First-principles data

TASK predicts that Hf2ZrOs3Ir3Al3 (P3m1) has a theoretical bandgap of 0.66 eV.